Computed values

formula & symmetry & case & theory & reciprocal of the direction-averaged inverse hole effective mass [m_e] \\
\hline
SnPtSSe$_{3}$ & Pm, No. 6 & 2D sheet, 1 ML & PBE+D3(BJ) & 0.397 \\